Calculated properties

Within r2SCAN on r2SCAN+rVV10 cells, a-Zn₂SiO₄ (remark: a learned potential made the glass) is found to have a static dielectric constant of 9.92 and an electronic dielectric constant of 3.15.